First-principles data

At the HSE06 hybrid DFT level, NbCoAl in Amm2 shows a density of electronic states g(E) within roughly 0.4 eV on either side of the Fermi level of 0.613 states/eV per atom.
According to r2SCAN meta-GGA, a neutral Rh vacancy in MgRh2Si in Fm-3m (32-atom cell) has a density of electronic states g(E) within roughly 0.4 eV on either side of the Fermi level of 0.293 states/eV per atom.
At the HSE12s level, Bi1 Sb3 Ti4 in R3 shows a density of electronic states g(E) within roughly 0.4 eV on either side of the Fermi level of 0.452 states/eV per atom and a ΔH_mix relative to TiBi (P213) and TiSb (P213) of 5.520 meV/atom.
According to LDA+U, PdNi2B in Cmcm has a density of electronic states g(E) within roughly 0.4 eV on either side of the Fermi level of 0.458 states/eV per atom.
At the r2SCAN meta-GGA level, B2 La2 N2 Ni1 Rh1 in P4̄m2 shows a density of electronic states g(E) within roughly 0.4 eV on either side of the Fermi level of 0.281 states/eV per atom.
According to r2SCAN meta-GGA, a neutral vacancy on the N sublattice (next to 3 Hf, 1 Nb and 2 Ti) in Hf2 N4 Nb1 Ti1 in I4̄m2 (32-atom cell) has a density of electronic states g(E) within roughly 0.4 eV on either side of the Fermi level of 0.410 states/eV per atom.
At the GGA-PBEsol level, Hg substituting for Ga in Co1 Ga1 Ge1 Ru1 in F4̄3m (1 in 8) shows a density of electronic states g(E) within roughly 0.4 eV on either side of the Fermi level of 0.479 states/eV per atom.
According to OFR2, a neutral vacancy on the Ga sublattice in Au2 Ba1 Ga1 Si1 in P4/nmm (30-atom cell) has a density of electronic states g(E) within roughly 0.4 eV on either side of the Fermi level of 0.537 states/eV per atom.
According to r2SCAN meta-GGA, MnRhBi3 in C2/m has a density of electronic states g(E) within roughly 0.4 eV on either side of the Fermi level of 0.442 states/eV per atom, a spin polarisation in the vicinity of the Fermi level of 1.01 % and a highest spin moment of any atom of 4.341 μ_B.
At the GGA-PBEsol level, Ti8MnCu3 in P4/mmm shows a density of electronic states g(E) within roughly 0.4 eV on either side of the Fermi level of 0.992 states/eV per atom.
According to r2SCAN+SOC, V7Al in R-3m has a density of electronic states g(E) within roughly 0.4 eV on either side of the Fermi level of 1.259 states/eV per atom.
At the GGA-PBEsol level, a neutral O interstitial in EuFe4Al8 in I4/mmm (26-atom cell) shows a density of electronic states g(E) within roughly 0.4 eV on either side of the Fermi level of 0.956 states/eV per atom, a spin polarisation in the vicinity of the Fermi level of 18.50 %, a total spin moment ms of the cell of 23.55 μ_B and a highest spin moment of any atom of 6.514 μ_B.
At the mBEEF level, Nb2 Rh9 Sc1 in P4/mmm shows a density of electronic states g(E) within roughly 0.4 eV on either side of the Fermi level of 0.685 states/eV per atom.
At the N12 level, Sc substituting for Ti (site 2 of 2) in Co2 Ga1 Ir2 Ti2 Zn1 in P4̄m2 (1 in 8) shows a density of electronic states g(E) within roughly 0.4 eV on either side of the Fermi level of 0.479 states/eV per atom, a spin polarisation in the vicinity of the Fermi level of 30.46 %, a total spin moment ms of the cell of 2.987 μ_B and a highest spin moment of any atom of 0.435 μ_B.
At the HISS level, W substituting for Ta in Ta2RuCo5 in Cmmm (1 in 8) shows a density of electronic states g(E) within roughly 0.4 eV on either side of the Fermi level of 0.223 states/eV per atom.
At the r2SCAN meta-GGA level, a neutral Ni antisite on the Cu site in Al4 Cu1 Ni3 in Pmmm (32-atom cell) shows a density of electronic states g(E) within roughly 0.4 eV on either side of the Fermi level of 0.349 states/eV per atom.
According to vdW-DF3-opt1, Ca5 Ga2 In1 in I4/mcm has a density of electronic states g(E) within roughly 0.4 eV on either side of the Fermi level of 0.838 states/eV per atom.
According to r2SCAN meta-GGA, a neutral Zn interstitial in Pt4AuZn10 in C2/m (45-atom cell) has a density of electronic states g(E) within roughly 0.4 eV on either side of the Fermi level of 0.317 states/eV per atom.
At the HSE06 hybrid DFT level, Nb substituting for Hf (site 2 of 3) in C4 Hf3 Si2 W3 in P3m1 (16.7% Nb) shows a density of electronic states g(E) within roughly 0.4 eV on either side of the Fermi level of 0.334 states/eV per atom.
At the revTPSS level, neutral H in an interstitial position in Ba1 Mg1 Pd1 Sr1 in R3m (28-atom cell) shows a density of electronic states g(E) within roughly 0.4 eV on either side of the Fermi level of 0.732 states/eV per atom.
According to r2SCAN meta-GGA, Zr substituting for Nb in HfNb2Mo3 in P4/mmm (1 in 8) has a density of electronic states g(E) within roughly 0.4 eV on either side of the Fermi level of 1.073 states/eV per atom.
According to r2SCAN+SOC, Cd substituting for Ag in Ag1 C1 Ru1 Y2 in P4/mmm (1 in 6) has a density of electronic states g(E) within roughly 0.4 eV on either side of the Fermi level of 0.419 states/eV per atom.
According to r2SCAN meta-GGA, Cu substituting for vanadium in B2 VRu (1 in 16) has a density of electronic states g(E) within roughly 0.4 eV on either side of the Fermi level of 1.239 states/eV per atom.
At the DFT-LDA level, Mg substituting for Cu in θ-Al₂Cu in I4/mcm (25% Mg) shows a density of electronic states g(E) within roughly 0.4 eV on either side of the Fermi level of 0.309 states/eV per atom.
At the HISS+SOC level, Al4 Cu1 Ni1 Ru2 in Pmmm shows a density of electronic states g(E) within roughly 0.4 eV on either side of the Fermi level of 0.171 states/eV per atom.
At the GGA-PBEsol level, Re substituting for Ru in Ba3Ru2ZnO9 in P-3m1 (1 in 4) shows a density of electronic states g(E) within roughly 0.4 eV on either side of the Fermi level of 0.473 states/eV per atom.
According to GGA-PBEsol, F substituting for N (next to 3 Hf and 3 Sc) in Hf2 N4 Sc3 in C2/m (1 in 12) has a density of electronic states g(E) within roughly 0.4 eV on either side of the Fermi level of 0.341 states/eV per atom.
At the mBEEF level, a neutral vacancy on the Hf sublattice (6-fold site) in Hf5 Sc1 Si4 in P4/m (40-atom cell) shows a density of electronic states g(E) within roughly 0.4 eV on either side of the Fermi level of 0.683 states/eV per atom.
According to HSE12s, Hf3Zr3TaN8 in R-3m has a density of electronic states g(E) within roughly 0.4 eV on either side of the Fermi level of 0.237 states/eV per atom.
At the BEEF-vdW level, Hf substituting for Nb (site 2 of 2) in ordered Ta₀.₆₂₅Nb₀.₃₇₅C in R3̄m (16.7% Hf) shows a density of electronic states g(E) within roughly 0.4 eV on either side of the Fermi level of 0.330 states/eV per atom.
At the GGA-PBEsol level, neutral O in an interstitial position in Al2 Ca1 Pt1 Zn1 in I4mm (25-atom cell) shows a density of electronic states g(E) within roughly 0.4 eV on either side of the Fermi level of 0.432 states/eV per atom.
At the HISS level, La1 Mg1 Ni2 P2 in P3̄m1 shows a density of electronic states g(E) within roughly 0.4 eV on either side of the Fermi level of 0.291 states/eV per atom.